Computed values

Formula & System & Theory & Remark & Energy of the final state relative to the neutral passivated site alone and H2 in the gas [eV] \\
\hline
a Si dangling bond (backed by three O) near the interface of SiO2 on Si0.5Ge0.5(001) strained to Si & 3.6 Å into the amorphous SiO2 from interface 2, total charge 0, reaction: Si-H + H′2 → Si-H′ + HH′ & r²SCAN+rVV10 & one path at one site in one model; an end point may not be fully relaxed; the path dips below its end; the same calculation in HSE06 missed its lab check & -0.03 \\